DFT results

* trigonal AgZnAlF6 (P-31c, trigonal): r2SCAN shortest Al–F bond length 1.81 Å, shortest Zn–F bond length 2.03 Å, shortest Ag–F bond length 2.47 Å
* rhombohedral Li2AgCrCl6 (R3, rhombohedral): r2SCAN+U effective density of states in the valence band at 300 K 5.3e+20 cm⁻³, energy separation to the next valence band of the same spin 0.03 eV, energy distance to the opposite-spin VBM 0.07 eV
* monoclinic SrBiGaS4 (P21/m, monoclinic): r2SCAN+rVV10 n-type DOS effective mass 2.5 m_e, effective DOS Nc (T = 300 K) 9.9e+19 cm⁻³, energy difference between the first and second conduction bands 0.07 eV, mh 1.1 m_e, density of states effective mass of holes 1.4 m_e, effective density of states in the valence band at 300 K 4.2e+19 cm⁻³
* KTlV2Br8 (R-3): r2SCAN+U+rVV10 net magnetization 0.00 Bohr magnetons per atom
* monoclinic Ti4Mn2Zn3C3 (C2/c, monoclinic): r2SCAN carbon 2p occupation number per atom 3.4, band center ε_2p − EF of occupied C states -3.80 eV
* orthorhombic Y5AsSe4 (Immm, orthorhombic): r2SCAN band center ε_4p − EF of occupied Se states -5.26 eV
* triclinic Li2CaNpBr8 (P-1, triclinic): r2SCAN+U net magnetization 0.090 T
* orthorhombic LiAlB14 (Imma, orthorhombic): r2SCAN bulk modulus K 200 GPa
* tetragonal tin (I41/amd, tetragonal): r2SCAN mean atoms-in-molecules (AIM) basin volume for Sn 28.4 Å3
* monoclinic La3Cu2Ge4 (C2/m, monoclinic): r2SCAN elastic tensor component C46 -3.1 GPa
* monoclinic copper oxyselenite: r2SCAN elastic tensor component C46 2.3 GPa
* rhombohedral Cs2EuNb6Br18 (R-3, rhombohedral): r2SCAN+rVV10 net magnetization 0.26 Bohr magnetons per atom